| Crystal | Space group | Functional | Remark | εs |
|---|---|---|---|---|
| KInAs | C2/m | PBEsol | doubtful | 15.0 |
| AlAu3O6 | P-1 | PBEsol | doubtful: it relaxed to a cell whose proportions differ from the given one's by over 8% | 10.4 |